DFT results

Q: What does r2SCAN give for W at the Σ11 (113)[1-10] symmetric tilt grain boundary in fcc Cu (substituting for Cu, 1.18 solute atoms per nm²)?
A: The shortest W–Cu interatomic distance is 2.56 angstrom, the W solute Bader net charge is 0.59 e and the expansion normal to the boundary relative to the clean boundary is 0.06 angstrom.